Simulation summary

Crystal & Symmetry & System & Functional & Remark & Result \\
\hline
trigonal CV2 & #164 & Cl_C center, 1/9 substitution & HSE06 & doubtful & energy of substitution 3.66 eV \\
rhombohedral ordered In0.5Al0.5Se (11-20) surface & #160 & film 3.7 angstroms in thickness & PBEsol & - & surface formation energy 0.19 J/m2 \\
orthorhombic In2GaP3 & #25 & Ge_P center (site 4 of 4), 1/12 substitution & r²SCAN & - & energy of substitution 1.69 eV \\
orthorhombic Ti4CoNi3 & #38 & - & r²SCAN & - & DOS within ~0.4 eV of EF 0.805 states/eV per atom \\
Hf2GaC & P63/mmc & - & r²SCAN & - & lattice parameter along the a axis 3.279 Å; c lattice constant 13.92 Å; density ρ 11.24 g cm⁻³; mean nearest-neighbour (NN) spacing 2.432 Å; minimum nearest-neighbour distance 2.266 Å \\
monoclinic Ag9Cu3Sn4 & #6 & Pb_Sn center (site 4 of 4), 1/8 substitution & r2SCAN+SOC & doubtful: it includes the strain energy of another functional's geometry & energy of substitution 0.31 eV \\
tetragonal Au4Ag4Sn & #139 & Va_Ag (q = 0) center, 27-atom simulation cell, with respect to the elemental phases & HSE06 & doubtful: it includes the strain energy of another functional's geometry & E_f 0.67 eV \\
hexagonal MnAl5 (10-10) surface & #182 & film 4.1 angstroms in thickness & PBEsol+SOC & - & WF 4.34 eV \\